First-principles data

Task: estimate the BEEF-vdW result for Ba2N2H (C2/c).
Answer: density of states within about 0.2 eV of the Fermi level 0.453 states/eV per atom

Q: What does rSCAN give for orthorhombic Mo4Ti3Ta (Pmmm)?
A: The density of states within about 0.2 eV of the Fermi level is 1.467 states/eV per atom.

Q: What does PBEsol+SOC give for Mg4RhAg (P4/mmm) (at 1.5 GPa)?
A: The density of states within about 0.2 eV of the Fermi level is 0.282 states/eV per atom.

Task: estimate the DFT (LDA) result for cubic WV4Zr (F-43m).
Answer: density of states within about 0.2 eV of the Fermi level 1.477 states/eV per atom

Q: What does DFT-PBEsol give for MoRu3 (P63/mmc)?
A: The density of states within about 0.2 eV of the Fermi level is 0.986 states/eV per atom.

Task: estimate the HSEsol+SOC result for orthorhombic RuW (Pmma) (using the WPt cell parameters).
Answer: density of states within about 0.2 eV of the Fermi level 0.889 states/eV per atom and mean Fermi velocity 3.811 10⁵ m/s

Task: estimate the DFT-HSE06 result for A15 trichromium silicide (ε_biax = -1.2% in the (110) plane).
Answer: density of states within about 0.2 eV of the Fermi level 0.493 states/eV per atom, energy relative to the unstrained cell 5.715 meV/atom and mean in-plane stress, positive in tension -7.139 GPa

Task: estimate the PBEsol+SOC result for Fe5Ga (C2/m).
Answer: density of states within about 0.2 eV of the Fermi level 0.603 states/eV per atom, largest spin moment on one atom 2.326 μB and largest orbital moment on one atom, in size 0.061 μB